Ru2IrCuAl2 [P4/mmm], (101) surface, 8.4 Å film by DFT (r2SCAN) => workfunction 4.3 eV
In₃CuIr₂Mg₃ (10-10) [P-62m], 6.6-Å-thick slab by DFT (r2SCAN) => workfunction 4.1 eV
GaRhSb (110) [F-43m], 4.3-Å-thick slab by DFT (PBEsol) => workfunction 4.4 eV
Ta7Nb [I4/mmm], (100) surface, 11.6 Å film by vdW-DF2 => workfunction 4.9 eV
ZnPtSr (010) [Pnma], 8.9-Å-thick slab by DFT (r2SCAN) => workfunction 3.1 eV
AuPtCa₄, (001) slab, slab thickness of about 11 Å, indexed in the ordered cell, Ca atoms nearest the surface replaced with Cd by DFT (r2SCAN) => workfunction 3.0 eV
AlPdBaSi₂ (100) [I-4m2], 8.6-Å-thick slab by DFT (PBEsol) => workfunction 3.6 eV
MoSi2-type AlAu₂ (100) [I4/mmm], 11.7-Å-thick slab by r²SCAN+SOC => workfunction 4.6 eV